Within harmonic transition-state theory on rev-vdW-DF2, the reaction HBr* + O* → OH* + Br* on Mo/N-terminated β-Mo2N(001) (remark: this method missed its lab check on barriers; no saddle, as the path falls straight to the products) is found to have a log10 of the forward rate coefficient in s⁻¹ per surface site at 200 °C, for unit coverages of the reactants of 11.9, a log10 of the forward rate coefficient in s⁻¹ per surface site at 300 °C, for unit coverages of the reactants of 12.1, a log10 of the forward rate coefficient in s⁻¹ per surface site at 400 °C, for unit coverages of the reactants of 12.2 and a 300 °C reverse rate constant per site at unit coverages, log10(k/s⁻¹) of -2.8. HCOOH* dissociation to CHOH* + O* on Cl/Rh(111) with 6.0 Cl atoms/nm² (1.01 nm² cell) was studied in harmonic transition-state theory on r2SCAN+rVV10//rev-vdW-DF2 (remark: the same calculation in rev-vdW-DF2 missed its lab check on clean surfaces' barriers; the slab's lower magnetic state isn't used), where its log10 of the forward rate constant in s⁻¹ at 200 °C equals -5.7, its log10 of the forward rate constant in s⁻¹ at 300 °C equals -2.6, its log10 of the forward rate constant in s⁻¹ at 400 °C equals -0.5, its 300 °C reverse rate constant per site at unit coverages, log10(k/s⁻¹) equals 4.9 and its decadic logarithm of the reactive sticking coefficient at 300 °C in the absence of blocking by the layer equals -11.7. Within harmonic transition-state theory on r2SCAN+rVV10//rev-vdW-DF2, the elementary step CH₃CH₂C* + * → CH₃CHC* + H* on Ru(101̄5) (remark: the same calculation in rev-vdW-DF2 missed its lab check on barriers) is found to have a log10 of the forward rate constant in s⁻¹ at 200 °C of 9.1, a log10 of the forward rate constant in s⁻¹ at 300 °C of 9.7, a log10 of the forward rate constant in s⁻¹ at 400 °C of 10.1 and a 300 °C reverse rate constant per site at unit coverages, log10(k/s⁻¹) of 4.2. the reaction CH3NC* → CH2NC* + H* on Si-terminated MnP-type RhSi(011) (axes b < a < c) was studied in harmonic transition-state theory on r2SCAN+rVV10//rev-vdW-DF2 (remark: the same calculation in rev-vdW-DF2 missed its lab check on barriers), where its log10 of the forward rate constant in s⁻¹ at 200 °C equals 0.5, its log10 of the forward rate constant in s⁻¹ at 300 °C equals 2.7, its log10 of the forward rate constant in s⁻¹ at 400 °C equals 4.3 and its 300 °C reverse rate constant per site at unit coverages, log10(k/s⁻¹) equals 2.4. the surface reaction C₂H₄* + O* ⟶ CH₂CH* + OH* on the Ni(111) slab was studied in harmonic transition-state theory on RPBE//rev-vdW-DF2, where its log10 of the forward rate coefficient in s⁻¹ per surface site at 200 °C, for unit coverages of the reactants equals 0.5, its log10 of the forward rate coefficient in s⁻¹ per surface site at 300 °C, for unit coverages of the reactants equals 2.7, its log10 of the forward rate coefficient in s⁻¹ per surface site at 400 °C, for unit coverages of the reactants equals 4.3 and its 300 °C reverse rate constant per site at unit coverages, log10(k/s⁻¹) equals 5.1. the reaction AlH(acac)* → AlH* + acac* on Co(0001) (acac: acetylacetonate) was studied in harmonic transition-state theory on rev-vdW-DF2 (remark: this method missed its lab check on barriers), where its log10 of the forward rate constant in s⁻¹ at 200 °C equals -3.9, its log10 of the forward rate constant in s⁻¹ at 300 °C equals -1.3, its log10 of the forward rate constant in s⁻¹ at 400 °C equals 0.6 and its 300 °C reverse rate constant per site at unit coverages, log10(k/s⁻¹) equals 10.7. Within harmonic transition-state theory on optB88-vdW//rev-vdW-DF2, TaNI* → TaI* + N* on ε-TaN(101̄1) (N-terminated) (remark: the same calculation in rev-vdW-DF2 missed its lab check on barriers; the saddle has no imaginary mode on a rigid slab) is found to have a log10 of the forward rate constant in s⁻¹ at 200 °C of -1.1, a log10 of the forward rate constant in s⁻¹ at 300 °C of 1.3, a log10 of the forward rate constant in s⁻¹ at 400 °C of 3.1 and a 300 °C reverse rate constant per site at unit coverages, log10(k/s⁻¹) of 8.9. the reaction Mo(CH2CHCH2)Cp(CO)2* → Mo(CH2CHCH)Cp(CO)2* + H* on Mo(110) precovered with 11.4 H per nm² (1.75 nm² cell) was studied in harmonic transition-state theory on RPBE//rev-vdW-DF2 (remark: an adsorbed state may be short-lived; may be too fast, as any rise to the separated fragments isn't counted), where its log10 of the forward rate constant in s⁻¹ at 200 °C equals 10.4, its log10 of the forward rate constant in s⁻¹ at 300 °C equals 10.8 and its log10 of the forward rate constant in s⁻¹ at 400 °C equals 11.2. the reaction Ti(CH3CH(CH3)O)2(NH3)* → Ti(CH3CH(CH3)OH)(CH3CH(CH3)O)(NH2)* on N/Ti-terminated TiN(100) was studied in harmonic transition-state theory on rev-vdW-DF2 (remark: this method missed its lab check on barriers), where its log10 of the forward rate constant in s⁻¹ at 200 °C equals 2.1, its log10 of the forward rate constant in s⁻¹ at 300 °C equals 3.9, its log10 of the forward rate constant in s⁻¹ at 400 °C equals 5.1 and its 300 °C reverse rate constant, log10(k/s⁻¹) equals 11.3. Within harmonic transition-state theory on optB88-vdW//rev-vdW-DF2, the elementary step NH₃(ads) + O(ads) → NH₂(ads) + OH(ads) on C54-TiSi₂(111) with Si termination (remark: the same calculation in rev-vdW-DF2 missed its lab check on barriers) is found to have a log10 of the forward rate coefficient in s⁻¹ per surface site at 200 °C, for unit coverages of the reactants of 7.2, a log10 of the forward rate coefficient in s⁻¹ per surface site at 300 °C, for unit coverages of the reactants of 8.1, a log10 of the forward rate coefficient in s⁻¹ per surface site at 400 °C, for unit coverages of the reactants of 8.7 and a 300 °C reverse rate constant per site at unit coverages, log10(k/s⁻¹) of 10.3. Within harmonic transition-state theory on rev-vdW-DF2, SiBr₂N(CH₃)₂* → SiBrN(CH₃)₂* + Br* on the Si-terminated Mo₃Si(110) surface (remark: this method missed its lab check on barriers; no saddle was found on the path) is found to have a log10 of the forward rate constant in s⁻¹ at 200 °C of 12.5, a log10 of the forward rate constant in s⁻¹ at 300 °C of 13.0, a log10 of the forward rate constant in s⁻¹ at 400 °C of 13.1 and a 300 °C reverse rate constant per site at unit coverages, log10(k/s⁻¹) of 11.7. Within harmonic transition-state theory on r2SCAN+rVV10//rev-vdW-DF2, the splitting of COOH* into CO* and OH* on the NbSi₂(101̄2) surface with silicon as the outermost layer (remark: the same calculation in rev-vdW-DF2 missed its lab check on barriers; the surface itself rearranges) is found to have a log10 of the forward rate constant in s⁻¹ at 200 °C of 3.6, a log10 of the forward rate constant in s⁻¹ at 300 °C of 5.4, a log10 of the forward rate constant in s⁻¹ at 400 °C of 6.7 and a 300 °C reverse rate constant per site at unit coverages, log10(k/s⁻¹) of -6.3.